Simulation summary

Task: estimate the HSE06 hybrid DFT result for AgInTeSe (I212121).
Answer: calculated least direct gap 0.95 eV and calculated band gap with spin-orbit coupling 0.77 eV

Q: What does HSE06 hybrid DFT give for CuMg2BS4 (Pmn2_1, #31)?
A: The calculated least direct gap is 3.84 eV.